Simulation summary

Crystal & Symmetry & Case & Theory & Volume [Å³ per atom] \\
\hline
Mn2GaAl2Ge & P4mm & +1.6% biaxial strain in the (001) plane & MACE-MPA-0 (machine-learned potential) & 15.3 \\